Simulation summary

| formula | space group | functional | result |
|---|---|---|---|
| Rb₂WS₄ | Pnma | r2SCAN+rVV10 | C11 35.9 GPa; C12 9.8 GPa; C13 11.9 GPa; C22 39.6 GPa; C23 8.5 GPa; C33 34.4 GPa |
| TiV₂C₂ | R3̄m | r2SCAN | bulk elastic modulus 237 GPa |
| CeCoIn5 | P4/mmm | r2SCAN | CIELAB lightness L* 82; CIELAB a* -1; b* (CIELAB color) 2; C* value in CIELAB color space 2 |
| Mg₃RuPd₂Ga₃ | P6̄2m | r2SCAN | per-atom electron population of the occupied Ga(4p) states 2.5; occupied Ga 4p band centre relative to E_F -3.11 eV |
| Pd₅Ag₂Au₂ | P1̄ | r2SCAN | C45 -15.0 GPa; C46 10.5 GPa; C56 -4.4 GPa |
| Mg₄GaSn | C2/m | r2SCAN | Ga 4s projected DOS at the Fermi level (states/eV per Ga atom) 0.091; Ga 4p projected DOS at the Fermi level (states/eV per Ga atom) 0.39; Sn 5s projected DOS at the Fermi level (states/eV per Sn atom) 0.061; Sn 5p projected DOS at the Fermi level (states/eV per Sn atom) 0.33 |
| MnAl₂AsO₈ | Cmmm | r2SCAN+U | C_abs/V of a small sphere in water (400–700 nm) 4.3 μm²/μm³; C_abs/V of a small sphere in water (700–1350 nm) 6.3 μm²/μm³ |
| Hg(PF6)Br | P1 | r2SCAN+rVV10 | electron density-of-states effective mass 0.69 m_e; effective density of states in the conduction band at 300 K 1.4e+19 per cm³; m_h* 6.4 m_e; m_h* (DOS) 11 m_e; N_V (300 K) 9.2e+20 per cm³; splitting of the top two valence bands 0.45 eV |